First-principles data

Formula & Case & Theory & Remark & Binding energy offset of the ruthenium 3d5/2 photoemission peak from the substrate's own peak [eV] \\
\hline
clean RuAl(110) surface & surface Ru atom (bonded to 6 Al and 4 Ru, and to Al of the adsorbate; level with the adsorbate-free surface's top heavy atom) beside intact adsorbed AlMe2(OiPr), at a coverage of 1.00/nm² & RPBE ΔSCF on r2SCAN+rVV10 geometries & its lab check passed, but had no case like this; at best metastable, as a reacted form is lower & -0.15 \\